crystal & symmetry & system & method & ionization potential (IP) [eV] \\
\hline
HfCdN$_2$ & R$\bar{3}$m & (10$\bar{1}$4) slab & r2SCAN & 4.18 \\
Pb3Bi2Te6 & C2/m & (10-1) surface & r2SCAN+rVV10 & 4.92 \\
Ra2BaNb2O8 & C2/c & (100) surface & r2SCAN & 4.55 \\
Co$_4$Ge$_3$Sb$_6$Te$_3$ & R$\bar{3}$ & (10$\bar{1}$1) slab, spin-paired calculation & r2SCAN & 4.72 \\
SbTeI & C2/m & (20-1) surface & r2SCAN+D4 & 5.73 \\
MgGa2SiP4 & I-42m & (102) surface & r2SCAN & 5.63 \\
Sr$_2$BaSbN & P6$_3$/mmc & (10$\bar{1}$0) slab & r2SCAN & 2.65 \\
Pb2TiO4 & P42/mbc & (110) surface & r2SCAN & 4.61 \\
AlSi3C3N & P3m1 & (11-20) surface & r2SCAN & 5.13 \\
Be10O7N2 & P3m1 & (11-20) surface & r2SCAN & 5.25 \\
Ga$_5$P$_3$Se$_3$ & Pmm2 & (100) slab & r2SCAN+rVV10 & 5.99 \\
AlCsS$_2$ & C2/c & (010) slab & r2SCAN & 4.79 \\